First-principles data

Crystal, Space group, System, Method, Remark, E_surf [J m⁻²]
Pt₂AcSi₂(301) surface, No. 12, -, r²SCAN, perhaps lowered by a distortion, 1.15
nickel digermanide(331) surface, No. 225, spin polarisation off, r²SCAN+rVV10, -, 1.14
URaO₄(011̄) surface, No. 2, -, r²SCAN+rVV10, -, 0.35
cupric selenide(0001) surface, No. 164, -, r²SCAN, -, 0.07
IrTi(010) surface, No. 63, -, PBE, -, 1.69
Th₃Ba₂Ge₄(0001) surface, No. 164, -, r²SCAN, -, 0.18
ThAcB₂C₂(112̄) surface, No. 12, -, r²SCAN, -, 0.88
Ag₂SrGe₂(103) surface, No. 139, -, PBE, -, 0.70
GaZnY(0001) surface, No. 194, -, r²SCAN+rVV10, -, 1.57
D022 TaAl3, I4/mmm, (101) surface, r²SCAN+rVV10, -, 2.24
IrMgLa₂(311) surface, No. 225, alternative termination, PBE, perhaps lowered by a distortion, 0.54
Pb₄Pd₄GeAs(100) surface, No. 8, -, r²SCAN+rVV10, -, 0.36
Pt₂Sr₂H(001) surface, No. 59, -, r²SCAN, -, 0.50
Cd₂Ag₃(0001) surface, No. 164, -, r²SCAN, -, 0.42
CuSr₂LiO₄(101) surface, No. 139, -, r²SCAN, -, 0.87
RhAc(110) surface, No. 221, -, PBE, -, 0.64
SnPb₂O₆(0001) surface, No. 162, -, r²SCAN+rVV10, -, 0.18
Cd₂K₂O₃(101̄) surface, No. 14, -, r²SCAN+rVV10, -, 0.61
MoP, P-6m2, (20-21) surface, PBE, -, 2.09
3R-ScAgO₂(0001) surface, -, -, r²SCAN+rVV10, -, 1.59
CaAuBi, F-43m, "(100) surface, another cut", r²SCAN+rVV10, -, 0.97
SnGa₂InAu₂(101) surface, No. 115, -, r²SCAN+rVV10, -, 0.77
Rh3Pb2S2, R-3m, (0001) surface, PBE, -, 0.34
Ru₂ThB₂(110) surface, No. 70, -, r²SCAN, -, 1.98